Calculated properties

| formula | space group | theory | result |
|---|---|---|---|
| Rb3Tl2InI6 | No. 12 | r2SCAN+rVV10 | mean Bader charge on rubidium atoms 0.82 e; mean Bader charge on thallium atoms 0.60 e; mean Bader charge on indium atoms 0.64 e; mean Bader charge on iodine atoms -0.72 e |
| La6AlTe5 | No. 12 | r2SCAN+rVV10 | lanthanum 5d occupation number per atom 2.1; occupied La 5d band center relative to the Fermi level -2.64 eV; lanthanum 4f occupation number per atom 0.2; occupied La 4f band center relative to the Fermi level -2.02 eV; aluminum 3p occupation number per atom 2.3; occupied Al 3p band center relative to the Fermi level -0.87 eV |